According to PBEsol+SOC, Co2HfZr2S8 (space group C2/m) has an electronic density of states near the Fermi level (within about 0.4 eV) of 0.472 states/eV per atom.
According to vdW-DF2, InB7P6As2 (space group P3m1) has a calculated band gap Eg of 0.00 eV.
According to DFT (LDA), SnMo3S2Te6 (space group P3m1) (remark: doubtful: it includes the strain energy of another functional's geometry) has an enthalpy of formation of -0.34 eV/atom.
According to r²SCAN+SOC, Lu2Zn3Si (space group Fmmm) has an electronic density of states near the Fermi level (within about 0.4 eV) of 0.450 states/eV per atom.
According to DFT (PBEsol), HfFe4Pd (space group F-43m) has a C44 of 114.4 GPa, a maximum site-projected spin moment of 1.935 Bohr magnetons, a Poisson's ratio (Voigt–Reuss–Hill average) of 0.271, an aggregate compressional wave velocity VP of 5.389 km s⁻¹, a polycrystalline transverse sound velocity of 3.019 km s⁻¹ and an elastic Debye temperature θD of 427.3 K.
According to SOGGA, HfMn4Zn (space group F-43m) has an electronic density of states near the Fermi level (within about 0.2 eV) of 1.146 states/eV per atom.
At the MACE-MPA-0 (machine-learned potential) level, Ta5WMo4 (space group P4/mmm) (remark: without LO-TO splitting) shows a top zone-centre optical mode of 227 cm^-1.
According to DFT (PBEsol), Cu5Sn4 (space group I4/mmm) has an enthalpy of formation of 0.10 eV/atom.
According to DFT (r2SCAN), Sc4AsTeSeS (space group Imma) (Imma ordered phase, 100% dissimilar pairs) has an average volume per atom of 20.8 Å³/atom.
At the PET-MAD-S 1.6 (machine-learned potential) level, Zr3TiC2Ga2 (space group P3m1) shows a B0 of 130 GPa.
At the DFT (PBEsol) level, Cd2Pb3S3Se2 (space group R-3m) shows an average volume per atom of 24.2 Å³/atom.
According to DFT (r2SCAN), HfCdGa2 (space group P4/mmm) (at the lattice parameters of HfZnGa2) has an electronic density of states near the Fermi level (within about 0.2 eV) of 0.253 states/eV per atom, an average electron speed at the Fermi level of 8.981 10⁵ m/s, a shear modulus (VRH average) of 78.98 GPa, a Hill Young's modulus EH of 204.8 GPa, a C11 of 259.6 GPa and a C12 of 139.1 GPa.
According to DFT (PBEsol), Co4Ag3 (space group R-3m) (at the lattice parameters of Co4Cu3) has an electronic density of states near the Fermi level (within about 0.2 eV) of 0.672 states/eV per atom, a spin polarization around the Fermi energy of -56.36 % and a maximum site-projected spin moment of 1.529 Bohr magnetons.
According to hybrid DFT (HSE06), Ba2ScFeO6 (space group P4/mmm) (spins parallel) has a maximum site-projected spin moment of 3.126 Bohr magnetons.
According to BEEF-vdW, cesium uranyl bromide (space group C2/m) has an elastic Debye temperature θD of 94.26 K.
At the EAM (force field) level, Co2NiCu2 (space group C2/m) shows a frequency of the lowest Γ-point optical mode (negative values denote imaginary frequencies) of 136.9 cm^-1.